Computed values

formula, space group, system, functional, remark, result
rhombohedral SnGeSeTe, No. 160, -, optB88-vdW, doubtful: it includes the strain energy of another functional's geometry, formation enthalpy -0.29 eV/atom
pyrochlore Sn2Bi2O7, -, -, GGA-PBE, -, cell volume per atom 14.1 A^3/atom
B2 RhFe, -, "(110) facet, 8.5 Å film", GGA-PBE, -, density of states N(E) averaged over approximately EF ± 0.2 eV 0.777 states/eV per atom; near-EF spin polarization -65.15 %; largest local spin magnetic moment μ_spin 3.277 μB
orthorhombic ZnBaOS, No. 63, "(100) facet, 7.8 Å film", HSEsol, -, electron affinity 2.13 eV